DFT results

Crystal & Space group & Case & Theory & Remark & Electron effective mass m* [mₑ] \\
\hline
C3 Cd2 Mg1 N6 & C2/m, #12 & - & mBJ & doubtful & 0.97 \\
As1 In3 P2 & Cmc2$_{1}$, #36 & - & PBEsol & - & 0.03 \\
S12 Se3 Te1 Zr8 & - & 2D form & r2SCAN & - & 0.44 \\
In4 S2 Se1 Te1 & Pm, #6 & - & rev-vdW-DF2 & - & 0.09 \\
ordered Ga$_{0.8}$Al$_{0.2}$P & I$\bar{4}$m2, #119 & - & RPBE & doubtful & 0.36 \\
Ga4AlSb5 & R3m & - & PBE & - & 0.02 \\
ordered Na$_{0.75}$Li$_{0.25}$H & Pm$\bar{3}$m, #221 & - & PW91 & - & 0.64 \\
ordered GaSe$_{0.5}$S$_{0.5}$ & P3m1, #156 & 2D form, 1L nanosheet & r²SCAN+D3(BJ) & - & 0.46 \\
3R-WS2 & R3m & - & PBEsol & - & 0.54 \\
Mg1 Se2 Sr1 & P4/mmm, #123 & - & GLLB-SC & - & 0.20 \\
Br1 Cd3 Cl3 F2 & Fmm2, #42 & - & PBEsol+D3(BJ) & - & 0.31 \\
Bi1 Ge1 Sc1 Te4 & R3m, #160 & - & r2SCAN & doubtful & 0.84 \\